At the HSE level, C6 Si2 Ta3 W1 in P3m1 shows a calculated energy band gap of 0.00 eV.
At the HSE level, Al2 B2 Mn3 in Cmmm (spins antiparallel between neighbouring (001) planes) shows a calculated energy band gap of 0.00 eV.